Calculated properties

HSE06 hybrid DFT gives cadmium calcium oxide (Cd₃CaO₄) (space group Cmmm) a computed smallest direct gap of 1.557 eV.
vdW-DF2 predicts that calcium lanthanum telluride (Ca₃LaTe₄) (space group Cmmm) has a density of states within about 0.2 eV of the Fermi level of 0.354 states/eV per atom.